DFT results

- Ni$_{5}$PtFeMn (space group Immm, #71), Au substituting for Pt, 1 in 4: GGA-PBEsol lattice constant a 5.085 Å, lattice constant b 5.084 Å, lattice constant c 7.119 Å, mean distance from the doped site to its 12 nearest neighbours 2.550 Å, change in volume per atom 0.568 %